Calculated properties

| compound | symmetry | system | method | remark | result |
|---|---|---|---|---|---|
| YCd4AsO4 | P4/mmm, no. 123 | - | GGA-PBE | - | C44 30.08 GPa; Voigt-Reuss-Hill Poisson ratio ν_VRH 0.326; polycrystalline P-wave velocity 4.402 km s⁻¹; transverse sound velocity v_t of the polycrystalline aggregate 2.236 km s⁻¹; Debye temperature (elastic) 287.9 K |
| HfZrSiGe | Pm, no. 6 | - | r²SCAN | - | a-axis lattice constant 5.320 angstrom; length of lattice vector b 3.783 angstrom; c lattice constant 7.547 angstrom; crystallographic density D_x 8.646 g/cm^3; ⟨d_NN⟩ 2.613 angstrom; β angle of the conventional unit cell 110.5 ° |
| Ag2AuSn | Pm, no. 6 | - | revPBE+D3(BJ) | - | mean density of states in a window of roughly ±0.2 eV centred on E_F 0.296 states/eV per atom |
| ordered Cd0.5Zn0.5Te | P3m1, no. 156 | - | GGA-PBE | - | calculated VBM–CBM gap 0.61 eV |
| PdAuAgIn | F-43m | -0.75% biaxial strain in the (111) plane | MACE-MPA-0 (machine-learned potential) | - | elastic strain energy 1.162 meV per atom; direction-averaged in-plane stress σ_ip (positive for tension) -1.389 GPa |
| W4S3Se4Te | Cm, no. 8 | uniaxially strained by -1.6% along [010] | rev-vdW-DF2 | - | volume 20.1 Å³ per atom |
| PdNi3 | Fm-3m, no. 225 | - | GGA-PBE | - | E_f 0.12 eV/atom |
| Nb4FeS8 | F-43m, no. 216 | - | GGA-PBEsol | - | volume 18.5 Å³ per atom |
| LiBS2 | P3m1 | - | GGA-PBEsol | doubtful: the k-points may have missed a band edge, or a crossing of bands | CBM effective mass 0.40 m0 |
| Tl2Ga2Se3Te | P3m1, no. 156 | - | DFT-LDA | - | volume 27.4 Å³ per atom |
| WTiSSe3 | P3m1, no. 156 | - | PBE+D3(BJ) | - | mean density of states in a window of roughly ±0.2 eV centred on E_F 0.286 states/eV per atom |
| ZrMoN2 | P-3m1, no. 164 | under biaxial strain of +3% in the (11-20) plane | GGA-PBE | - | perpendicular strain ε_⊥ along the (11-20) normal -1.938 % |
| InGa5S6 | Cm | - | HSE06@PBE | - | calculated minimum direct energy gap 2.372 eV |
| Zn6S5Se | P3m1, no. 156 | under biaxial strain of -2% in the (0001) plane | HSE06@PBE | - | calculated VBM–CBM gap 2.69 eV |
| Ga2NBr | P3m1, no. 156 | - | GGA-PBE | doubtful: it includes the strain energy of another functional's geometry | E_f -0.19 eV/atom |
| SnPbZr2O6 | Pmm2, no. 25 | - | DFT-LDA | - | harmonic mean of the directional hole effective masses 0.530 m0 |